Calculations on TiCrC2 (R-3m) with PBE (remark: without LO-TO splitting) yield a highest zone-center phonon of 725 cm⁻¹. Calculations on triclinic TlKAs<sub>2</sub>F<sub>12</sub> (P-1) with PBEsol (remark: without LO-TO splitting) yield a highest zone-center phonon of 702 cm⁻¹. Calculations on ordered PbS0.5Se0.5Te (C2/m) with SevenNet-0 (machine-learned potential) (remark: without LO-TO splitting) yield a highest zone-center phonon of 199 cm⁻¹. Calculations on orthorhombic SnF<sub>2</sub>Br<sub>2</sub> (Cmmm) (+1.2% isotropic strain within the (010) plane) with r²SCAN+D3(BJ) (remark: without LO-TO splitting) yield a highest zone-center phonon of 385 cm⁻¹. Calculations on tetragonal Ca<sub>2</sub>AlTaO<sub>6</sub> (P4/mmm) with MACE-MPA-0 (machine-learned potential) (remark: without LO-TO splitting) yield a highest zone-center phonon of 774 cm⁻¹. With r²SCAN+D3(BJ)-ATM, we obtain for tetragonal KLaHf<sub>2</sub>O<sub>6</sub> (P4/mmm) (remark: without LO-TO splitting) a highest zone-center phonon of 790 cm⁻¹. Calculations on Ag3In (P-3m1) (-2.4% biaxial strain in the (0001) plane) with PBEsol (remark: without LO-TO splitting) yield a highest zone-center phonon of 169 cm⁻¹. With PBE+D3(BJ), we obtain for rhombohedral MoSTe (R3m) (-1.2% isotropic strain within the (0001) plane) (remark: without LO-TO splitting) a highest zone-center phonon of 416 cm⁻¹. Calculations on WSO6 (P4/mmm) with MACE-MPA-0 (machine-learned potential) (remark: without LO-TO splitting) yield a highest zone-center phonon of 800 cm⁻¹. Calculations on rhombohedral SnGeSTe (R3m) with PBEsol (remark: without LO-TO splitting) yield a highest zone-center phonon of 193 cm⁻¹. Calculations on InScAl2N4 (Pmm2) with PET-OMAD-S (machine-learned potential) (remark: without LO-TO splitting) yield a highest zone-center phonon of 703 cm⁻¹. Calculations on tetragonal B<sub>2</sub>Te<sub>5</sub> (I4/m) with PET-MAD-S 1.6 (machine-learned potential) (remark: without LO-TO splitting) yield a highest zone-center phonon of 612 cm⁻¹. With PET-OMAD-S+D3(BJ) (machine-learned potential), we obtain for orthorhombic Sr<sub>3</sub>CaSe<sub>4</sub> (Cmmm) (-2.4% isotropic strain within the (001) plane) (remark: without LO-TO splitting) a highest zone-center phonon of 216 cm⁻¹. With r²SCAN+D3(BJ), we obtain for trigonal CdAl<sub>2</sub>SnO<sub>6</sub> (P-3m1) (+0.75% isotropic strain within the (0001) plane) (remark: without LO-TO splitting) a highest zone-center phonon of 916 cm⁻¹. Calculations on tetragonal TlNaI<sub>2</sub> (P4/mmm) (cell parameters taken from TlInI<sub>2</sub>) with RPBE (remark: without LO-TO splitting) yield a highest zone-center phonon of 88 cm⁻¹. Calculations on orthorhombic MgPb<sub>2</sub>S<sub>2</sub>Se (Immm) with PBE (remark: without LO-TO splitting) yield a highest zone-center phonon of 207 cm⁻¹.